We ran B2GP-PLYP-D3(BJ)//ωB97X-D3(BJ) on the gas-phase dissociative ionization e⁻ + AlMe3 → AlMe2 + CH3⁺ + 2 e⁻ (remark: not checked against measurements) and found that its thermochemical threshold energy at 0 K is 13.22 eV. We ran B2GP-PLYP-D3(BJ)//ωB97X-D3(BJ) on the gas-phase dissociative electron attachment e⁻ + BH3(SMe2) → BH2(SMe2) + H⁻ (remark: not checked against measurements) and found that its thermochemical threshold energy at 0 K is 3.43 eV. We ran PBE0-D3(BJ)//ωB97X-D3(BJ) on the gas-phase dissociative electron attachment e⁻ + VOCl → VCl⁻ + O (remark: not checked against measurements) and found that its thermochemical threshold energy at 0 K is 5.26 eV. When the gas-phase ion-pair formation e⁻ + GeMe3(OiPr) → GeMe2(OiPr)⁺ + CH3⁻ + e⁻ is calculated with B2GP-PLYP-D3(BJ)//ωB97X-D3(BJ) (remark: not checked against measurements), the thermochemical threshold energy at 0 K is 9.53 eV.